{"formula": "monoclinic C16H14N8S2", "sg": "No. 14", "xc": "r²SCAN+rVV10", "electron effective mass at 2° from the normal to the bc plane [m_0]": 1.6, "effective mass of electrons along the crystallographic b axis [m_0]": 3.6, "electron effective mass me* at 2° from c [m_0]": 9.6}
{"formula": "hexagonal BaAg3Cd2", "sg": "No. 191", "xc": "r2SCAN meta-GGA", "width of the energy range where the principal components of Re ε differ in sign [eV]": 0.00, "absorptive part ε2 of the interband dielectric function averaged from 800 to 2500 nm": 35}
{"formula": "cubic Pd7Ag", "sg": "No. 225", "xc": "r2SCAN meta-GGA", "net spin moment [μB per atom]": 0.2}
{"formula": "trigonal NiPtBi2", "sg": "No. 164", "xc": "r2SCAN meta-GGA", "NN Ni–Pt separation [Å]": 2.66, "NN Ni–Bi separation [Å]": 2.77}
{"formula": "monoclinic Sr3InSn3", "sg": "No. 12", "xc": "r2SCAN meta-GGA", "5p-projected electron count per Sn site in the occupied bands": 3.4, "Sn 5p-band center vs. EF (occupied states) [eV]": -2.18}
{"formula": "La2GaAl3", "sg": "Fmmm", "xc": "r2SCAN meta-GGA", "absorptive part ε2 of the interband dielectric function averaged from 800 to 2500 nm": 16}
{"formula": "YRu3B2", "sg": "P6/mmm", "xc": "r2SCAN meta-GGA", "L*": 73, "a* coordinate in CIELAB color space": 11, "colour coordinate b*": 1, "CIE 1976 a,b chroma": 11}
{"formula": "orthorhombic LaPt4Al", "sg": "No. 65", "xc": "r2SCAN meta-GGA", "average Bader volume per La atom [Å3]": 19.9, "average Bader volume per Pt atom [Å3]": 21.1, "average Bader volume per Al atom [Å3]": 5.9}